Calculated properties

| compound | system | method | remark | solute segregation energy, referenced to a substitutional site in bulk MoSi2 (negative values favour segregation) [eV] |
|---|---|---|---|---|
| Ti_Mo at the (112)[1-10] symmetric tilt grain boundary in C11b MoSi2 | substitutional at the most compressed Mo site, one solute per 0.82 nm² | DFT-r2SCAN | not checked against measurements | -0.20 |